| formula | space group | functional | result |
|---|---|---|---|
| Mn2RhSi | I-4m2 | r²SCAN | interband imaginary permittivity ε″ at 3 eV 20; interband imaginary permittivity ε″ at 5 eV 9.0 |
| Nb₆CrRu₅ | No. 65 | r²SCAN | unscreened plasma energy of the conduction electrons 3.85 eV; lowest bare plasma energy over all polarisations 3.05 eV; lowest plasmon energy ħω_pl 10.70 eV; solar absorptance αs (opaque) 37 %; luminous transmittance T_lum for a 10 nm thin film 11 %; energy width ΔE of the hyperbolic window 0.00 eV |
| Ti₆C₄P | No. 63 | r²SCAN | PDOS(EF) of titanium 3d orbitals per eV per atom of Ti 0.34; PDOS(EF) of carbon 2p orbitals per eV per atom of C 0.035; PDOS(EF) of phosphorus 3p orbitals per eV per atom of P 0.024 |
| ZnIn₂Cl₈ | No. 12 | r2SCAN + spin-orbit coupling | valence-band spin splitting 0.00 meV; valence-band linear Rashba/Dresselhaus spin-splitting coefficient 0.00 eV Å; spin splitting of the conduction band 0.00 meV; k-linear conduction-band spin-splitting coefficient 0.00 eV Å |